Formula & Space group & Case & Theory & Remark & Result \\
\hline
one helium atom introduced into the amorphous Ti₄₂Si₈N₅₀ structure & - & in one cell, at the most stable site, with nearby atoms Ti 2.34, N 2.52, N 2.80 Å away & r²SCAN & a most stable site has a host atom moved to another place, and a lower one may have been missed; a learned potential made the glass & Bader charge of He -0.05 e; rough partial volume of He 2.5 Å³; largest displacement of a host atom (one of Si) 1.61 Å \\
amorphous HfO2 on monolayer MoS2 & - & O atom (bonded to 3 Hf at 2.12 to 2.29 Å; 0.0 Å from the defect's centre; 2.0 Å into the amorphous HfO2 from the interface) at an O dangling bond (backed by three Hf) (charge 0; spin moment 1 μB; 2.0 Å into the amorphous HfO2 from the interface) in a stack & r²SCAN ΔSCF on HSE06+D3(BJ) geometries & atoms' shifts narrowly missed their lab check; one small model of the interface; the mean of any spin-split line; the carrier is trapped on other atoms nearby & core-level O 1s binding-energy shift (relative to the mean line inside the amorphous HfO2 without the defect) -0.42 eV \\
formation of SiHCl₂* and H* from SiH₂Cl₂* on the Co/Si-terminated CoSi(100) slab with CH₂CHCH₂ preadsorbed at a surface density of 3.4 nm⁻² & - & slab cell with a surface area of 1.17 nm² & RPBE//rev-vdW-DF2 & the layer rearranges into a higher form than its reference, and a lower one may exist & reverse activation barrier from the separately adsorbed products 0.12 eV; energy of the transition state relative to the gas-phase reactant 0.92 eV; energy of the transition state less that on the clean surface, both relative to the gas 1.32 eV \\
bare Ru(0001) & - & ordered monolayer of the thiol C6H5F9S (R-SH → RS* + ½ H2, R = 1H,1H,2H,2H-perfluorohexyl), 3.17 molecules per nm², 2 per cell & rev-vdW-DF2 & this kind of calculation missed its lab check; such tilts were far too large & mean tilt of the tails from the surface normal 45 degrees \\
gaseous Fe(CO)4(SMe2) & - & name: tetracarbonyl(dimethyl sulfide)iron & G0W0@ωB97X-D3(BJ)//ωB97X-D3(BJ) & not checked against measurements & binding energy of occupied level 19 (counted from the highest, with levels of like energy grouped) 23.7 eV; binding energy of occupied level 20 (counted from the highest, with levels of like energy grouped) 26.1 eV; binding energy of occupied level 21 (counted from the highest, with levels of like energy grouped) 34.2 eV \\
cubic Y₂O₃ & Ia3̄ & copper substitutional on yttrium (Cu_Y), Y site with 6 O ligands, mean bond length 2.28 Å, net spin moment 1 μB when the charge is +1 and 2 μB when it is 0, metastable geometry at charge +1 & HISS & may be a broken-symmetry spin state; the host itself traps this carrier about as well; this method missed its lab check & transition level above valence band (+1/0) 1.10 eV; transition level below conduction band (+1/0) 5.32 eV \\
α-cristobalite SiO2(101) with 4.9 single silanols per nm² & - & band of the antisymmetric C-H stretch of CH3 bonded to N (the higher in wavenumber of 2 such; 4 modes per cell) at the reacting site after the step O-SiMe3* + SiH(NMe2)3 → O-SiH(NMe2)2* + SiMe3(NMe2) (earlier: SiMe3(NMe2) binds at O-H and loses NMe2 as HNMe2), 1.6 nm² cell & GGA-PBEsol & not checked against measurements; the product may have lower forms & infrared intensity (per cell, field normal to the surface) 6.1 km/mol \\
monoclinic ZrO₂ & P2₁/c & complex of a hafnium substitutional on zirconium and a native oxygen interstitial (Hf_Zr–Oᵢ), charge -1, spin 1/2, about C1 symmetry, nucleus: Zr with 8 O at 2.06 to 2.37 Å, 2.35 Å from the atom with the most spin & DD-PBE0 on HSE06 geometries & this charge is never the stable one; the isotropic part lacks core polarization & axial ⁹¹Zr hyperfine coupling b (A∥ = a + 2b) -0.39 MHz \\
B on Ta's site in amorphous Ta4N & - & mean over sites & PBEsol on r²SCAN geometries & not checked against measurements; a learned potential made the glass; sites were chosen for an easy hop of the host's atom & barrier to hop into a neighbouring Ta vacancy 1.05 eV \\
F-terminated Si(111) with one F per top-layer Si atom & - & etch step (*Si)2SiF2 + Br(g) → (*Si)SiBrF2 + *Si• (Br• breaking the Si-Si back bond; once the site has reacted with 1 F2), 1.15 nm² slab cell & r²SCAN+rVV10 & not checked against measurements; an adsorbed atom starts beneath the surface; without the halogen atom's spin-orbit coupling & adsorption energy before reaction (negative if bound) -0.17 eV \\
trigonal Pt₂Al₃ & P3̄m1 & unsupported (101̄0) film with a thickness of 2.99 nm, made, 25 atomic planes thick, aluminum outermost on each side & RPBE on rescaled r²SCAN geometries & - & density of states at the Fermi level 0.159 states/(eV atom) \\
adsorbate-free Mo(110) & - & C atom (bonded to 3 H and C, and to Mo of the surface) of intact adsorbed Ta(NtBu)(NEt2)3, at a coverage of 0.65/nm² & PBEsol ΔSCF on r²SCAN+rVV10 geometries & not checked against measurements & core-level C 1s binding-energy shift (relative to C bonded to 3 H and C in gaseous Ta(NtBu)(NEt2)3, a mean over 6 such atoms, after adding the adsorbate-free surface's work function) -0.75 eV \\
F-decorated O vacancy near the interface of amorphous ZrO₂ on amorphous SiO₂ & - & at a depth of 0.3 Å in amorphous ZrO₂ from interface 1 & r²SCAN & one site in one model; a lower structure may be missing; not checked against measurements & binding energy (positive if bound) relative to interstitial F 4.9 Å into the amorphous SiO2 (Fermi level at the VBM of amorphous ZrO2) 3.42 eV; binding energy (positive if bound) relative to interstitial F 4.9 Å into the amorphous SiO2 (Fermi level at mid-gap of amorphous ZrO2) 3.42 eV \\
Zn_4 on tetragonal W₂N (β-Mo₂N type), clean (001) surface & - & most stable cluster geometry obtained, surface reaction not included & RPBE & the same calculation in r2SCAN+rVV10 missed its lab check; the surface is metastable, as it has a lower form & binding energy per atom against isolated adatoms (positive if bound) 0.04 eV; energy to detach one atom as an isolated adatom 0.29 eV; energy per atom relative to the bulk metal -0.38 eV; binding energy per atom against free atoms (positive if bound) 1.12 eV; energy to split into adsorbed clusters of 2 and 2 atoms 1.04 eV \\
ClF3 adsorbed on bare GaAs(110) & - & coverage 0.74 per nm², reacted: split into Cl (on As), F (on As) and 2 × F (on Ga), 3 Cl-F bonds opened & r²SCAN+rVV10 & - & nonlocal dispersion term of the adsorption energy -0.12 eV \\
orthorhombic TiSi₂ & Cmcm & Bᵢ migration, via a kick-out step in which B replaces a lattice Si atom & r²SCAN & not checked against measurements; one hop wasn't confirmed by a DFT saddle, so a barrier may be higher; reaching this path from the most stable site may cost more & migration barrier for diffusion in three dimensions (without zero-point energy) 1.70 eV; migration barrier for diffusion in three dimensions (with zero-point energy) 1.64 eV \\
BAs:Mg (F-43m, [Mg] = 1.1×10²¹ cm⁻³, 3.12% of the B sublattice) & - & non-SOC calculation, ordered array of neutral impurities, host at its undoped r2SCAN lattice constants & HSE06 on r²SCAN geometries & not checked against measurements & number of free holes per dopant 1; calculated band gap of the undoped host 1.820 eV \\
(OH + H)/Ge(100)-(2×1) (one pair on each dimer, every OH on the same side of the row) & - & etch step (*Ge)2(*GeH)Ge(OH) + HCl(g) → (*Ge)(*GeH)GeCl(OH) + *GeH (HCl breaking the Ge-Ge back bond), reactive Ge, pre-reaction bond lengths O 1.80, Ge 2.44, Ge 2.45, Ge 2.52 Å, 2.45 Å bond broken, 1.28 nm² supercell & transition-state theory on HSE06-D3(BJ)//r²SCAN+rVV10 with a ωB97M-V cluster correction & r2SCAN+rVV10 missed its lab check on barriers; a higher saddle may lie on the way; a lower path may exist; a proton is already shared or passed in the adsorbed state; the saddle covers only a later part of the step & log10 of the rate constant of crossing the barrier in s⁻¹ (from the adsorbed state, 25 °C) -23.4; log10 of the rate constant of crossing the barrier in s⁻¹ (from the adsorbed state, 250 °C) -7.4; log10 of the rate constant of crossing the barrier in s⁻¹ (from the adsorbed state, 600 °C) 1.2 \\
Zr single atom on a free-standing 1H-WS₂ monolayer with a single O-for-S substitution in the top S layer & - & - & HSE06+rVV10 on r²SCAN+rVV10 geometries & the same calculation in r2SCAN+rVV10 missed its lab check; a lower state that displaces an atom of the sheet isn't counted & binding energy (at its deepest site, against the free atom, positive if bound) 3.67 eV; energy relative to an adatom on the pristine sheet (at its deepest site) -1.33 eV \\
(Li, Sc)-codoped ZnO in the rocksalt structure (4.17% and 4.17% of cation sites, respectively) & - & fully relaxed, single Zn₄₄Li₂Sc₂O₄₈ SQS & r²SCAN+rVV10 & - & effective coordination number of Zn 5.9; mean bond length of Zn 2.125 Å; effective coordination number of Sc 6.0; mean bond length of Sc 2.108 Å; effective coordination number of Li 5.8; mean bond length of Li 2.172 Å \\
adsorbate-free W(110) & - & C atom (in C8H24N4Ta; bonded to 3 H and N; one of 8 alike) of the adsorbed product of the step Ta(NMe2)5 → Ta(NMe2)4* + NMe2*, at a coverage of 0.88/nm² & RPBE ΔSCF on r²SCAN+rVV10 geometries & not checked against measurements; the product may have lower forms & core-level C 1s binding-energy shift (relative to C bonded to 3 H and N in gaseous Ta(NMe2)5, after adding the adsorbate-free surface's work function) -0.23 eV \\
Ta(NtBu)(NEt2)3 adsorbed on a free monolayer of WSe2 & - & molecular adsorption, coverage 0.66 nm⁻² & r²SCAN+rVV10 & - & shortest nonbonded distance from adsorbate H to surface Se 2.80 Å; largest change in Ta-N bond length on adsorption -0.011 Å \\
N replacing O near the interface of an amorphous Al₂O₃ layer on amorphous InGa₃Zn₂O₈ & - & a-Al₂O₃ side, 1.2 Å from interface 1, local coordination 2 Al + 1 Ga & HSE & one site in one model; a metastable level; includes a wider rearrangement of the stack; not converged with the cell's size; this method missed its lab check; includes rebonding & mass-weighted displacement ΔQ between the charge states (+3/+2) 11.0 amu^½ Å \\
cubic Pt & Fm3̄m & foreign Co atom on the (111) crystal face, surface: vicinal (332) (unreconstructed), step: B (close-packed, triangular microfacet), terrace width: 12.8 Å, line density: 1 Co/8.3 Å of step, site: substitutional Co_Pt (top layer, mid-terrace) & GGA-PBEsol & - & magnetic moment of Co 2.1 μB \\
polar orthorhombic (Pca21) Hf0.5Zr0.5O2 with La on 6.25% of the cation sites and H on 3.12% of the anion sites & - & stress-free, one quasi-random Hf15Zr15La2O62H2 cell & r²SCAN+rVV10 & not checked against measurements & mean optical permittivity 4.90 \\
BaTiO3 & P4mm & tetragonal perovskite structure, in tension along [111], other stresses relaxed & r²SCAN & in r2SCAN the structure is unstable, or nearly so, even before it's strained & volume change (at 8.1% tensile strain) 7.0 % \\
monoclinic GaAl₇N₈ & Cm & lithium substitutional on aluminum (Li_Al), alloy with ordered site occupancy, 2a crystallographic site with 4 adjacent nitrogen atoms, 1.90 Å away on average & HSE & a lower state may be missing; the host's gap may be too narrow & transition level above valence band (-1/-2) 1.74 eV; transition level below conduction band (-1/-2) 3.49 eV \\
amorphous InGaZnO₄ network & - & reaction In-O + HBr → In-Br + H-O of one molecule with one In-O bond, at a representative 2.08 Å In–O bond, with the attacked In coordinated by 6 O, and the leaving O by 2 Ga and 2 In at 104°, 122° and 131° to that bond & PBE0-D3(BJ) on r²SCAN+rVV10 geometries & a learned potential made the glass & calculated gap of the cell at Γ (before the molecule comes) 3.34 eV \\
aqueous conversion of [Hf(H2P2O7)(OH)2(H2O)4] (capped trigonal prismatic, singlet, ligand bound by 1 phosphoryl O, protonated at phosphoryl O ×2) to [Hf(H2P2O7)(OH)2(H2O)3] (pentagonal bipyramidal, singlet, ligand bound by 2 phosphoryl O, protonated at phosphoryl O ×2) & - & balanced by liquid water; ligand, in any protonation state: pyrophosphate & ωB97M-V/SMD//B3LYP-D4 with no outer waters & not checked against measurements & standard Gibbs energy change at 25 °C -11.5 kJ/mol \\
V_O + 2 F near the m-HfO₂(001)/a-SiO₂ interface & - & 0.5 Å from interface 2 in m-HfO₂ & r²SCAN & one site in one model; includes a wider rearrangement of the stack; not checked against measurements & binding energy (positive if bound) relative to 2 free F atoms (charge 0 before and after) 12.96 eV; binding energy (positive if bound) relative to 2 free F atoms (Fermi level at the VBM of monoclinic HfO2) 7.88 eV; binding energy (positive if bound) relative to 2 free F atoms (Fermi level at mid-gap of monoclinic HfO2) 12.47 eV; binding energy (positive if bound) relative to 2 free F atoms (Fermi level at the CBM of monoclinic HfO2) 12.76 eV \\
amorphous oxide with a metal composition of In:Ga:Zn = 1:4:1 & - & O atom (bonded to 3 Ga at 1.82 to 1.94 Å), pristine, quenched model 5 & r²SCAN with semicore states & such values missed their lab check; a learned potential made the glass & quadrupole coupling C_Q of ¹⁷O 6.72 MHz \\
a-In-Zn-O (cation ratio In:Zn = 5:1) & - & O atom (neighbours In at 1.99 Å (which has 4 O), In at 2.15 Å (5 O), In at 2.21 Å (5 O); 1.94 Å from the defect) at an O vacancy (charge +2; the missing O was bonded to 3 In; nearest metals In at 1.9 Å, In at 2.0 Å, In at 2.2 Å, In at 3.7 Å and In at 3.9 Å), spectral broadening 1 eV, measured ZnO peak used as the energy calibration standard & r²SCAN with half a core hole & not checked against measurements; a learned potential made the glass & peak cross-section of the O K-edge absorption (1st of 3 peaks) 1.04 Mb; peak cross-section of the O K-edge absorption (2nd of 3 peaks) 0.79 Mb; peak cross-section of the O K-edge absorption (3rd of 3 peaks) 0.70 Mb \\